First-principles data

Formula, Symmetry, Case, Theory, Result
Al3CuY2(11-20) surface, #156, 6.6-Å-thick slab, HSE, average DOS within approximately ±0.2 eV of the Fermi level 0.528 states/eV per atom
CaPbS4Sr2, #10, -, GGA-PBEsol, calculated max. energy gap near EF 2.082 eV; calculated energy gap between occupied and unoccupied states 2.082 eV